We ran DFT-HSE06 on the (0001) surface of HoOF in R-3m (6.3 Å film) and found that its maximum site-projected spin moment is 3.954 Bohr magnetons.